Task: estimate the r2SCAN on HSE06 geometries result for a zirconium dopant on an aluminum site adjacent to a fluorine dopant on an oxygen site in α-Al₂O₃ (space group R-3c) (charge +1, spin 1/2, about C1 symmetry, nucleus: Al with 6 O at 1.84 to 2.00 Å, 3.56 Å from the atom with the most spin) (remark: the isotropic part lacks core polarization).
Answer: isotropic ²⁷Al hyperfine coupling a 20.0 MHz and axial ²⁷Al hyperfine coupling b (A∥ = a + 2b) 1.20 MHz

Q: What does HSE06 give for a titanium dopant on an aluminum site adjacent to an oxygen dopant on a nitrogen site in AlN (charge -1, spin 3/2, about C1 symmetry, nucleus: Al with 4 N at 1.85 to 1.90 Å, 5.23 Å from the atom with the most spin) (remark: the isotropic part lacks core polarization)?
A: The isotropic ²⁷Al hyperfine coupling a is 16.2 MHz and the axial ²⁷Al hyperfine coupling b (A∥ = a + 2b) is 0.79 MHz.